Computed values

crystal	symmetry	case	lab value	method	remark	theoretical band gap [eV]
LiLaGe2	Pnma, No. 62	(001) face, d_slab = 21.5 Å	-	HSE06	-	0.00
Rh2ZnGe	P4/mmm, No. 123	(110) face, d_slab = 8.5 Å	-	r2SCAN+D3(BJ)-ATM	-	0.00
YRh2Zn4	P4_2/mnm, No. 136	(100) face, d_slab = 3.7 Å	-	HSE06	-	0.00
ordered K0.5Na1.5O	Imma, No. 74	-	-	HSE06	-	2.24
La2ReO5	I4/m	(100) surface, 8.9 Å film	-	HSE06	-	1.84
Ag4Al3	Cm	(010) surface, 7.4 Å film	-	HSE06	-	0.00
LiPoO2Br	P2_1/m, No. 11	(010) face, d_slab = 6.1 Å	-	HSEsol	-	3.83
Mg2In3	R-3m, No. 166	(0001) face, d_slab = 12.2 Å	-	HISS	-	0.00
NiPdGe2	Pmn2_1, No. 31	-	-	HSE06	-	0.00
Fe5Ag4Ni	Pmmm, No. 47	-	-	HISS	-	0.00
MoMnIrSi	F-43m, No. 216	(110) face, d_slab = 4.2 Å	-	r2SCAN	doubtful	0.00
PtSbAs	P2_13, No. 198	(001) face, d_slab = 6.2 Å	-	HSE06	-	0.63
Mg3Ag3Zn2	Immm, No. 71	(100) face, d_slab = 8.3 Å	-	HSE06	-	0.00
In5GaP6	Pm, No. 6	-	-	HSE06	-	1.45
CrFeSb4	P2/m, No. 10	(110) face, d_slab = 8.3 Å	-	HSE12s	-	0.00
HgP2	P43212	-	-	LDA	-	1.18
MnNi3	I4/mmm	-	MnNi3 (ordered fcc, Pm-3m): band gap = 0 eV (metallic, no gap)	HSE06	-	0.00
Ti3VC2Sb2	P3m1, No. 156	(11-20) face, d_slab = 8.0 Å	-	r2SCAN+SOC	-	0.00
LaRhSn3	I4mm, No. 107	(100) face, d_slab = 9.5 Å	-	HISS+SOC	-	0.00
arsenopyrite-type RhP2	P2_1/c, No. 14	-	optical gap = 1.0 eV (300 K, direct, approximate)	HISS	-	0.97
Nb4Ir5Zn	P4/mmm, No. 123	(110) face, d_slab = 8.1 Å	-	HSE06	-	0.00
BiAs3Se6	P2_1/m, No. 11	-	-	HISS	-	1.23
TiSn2S2Se4	C2/m, No. 12	-	-	HSE06+D3	-	0.62
FeGeOSe	Pca2_1, No. 29	-	-	HSE06	not the ground state	1.44